DFT results

crystal & space group & case & theory & electron affinity (EA) [eV] \\
\hline
Si$_{2}$N$_{2}$O (disilicon dinitride oxide) & Cmc2$_{1}$, No. 36 & (110) facet, 4.7 Å slab & HSE06@PBE & 2.83 \\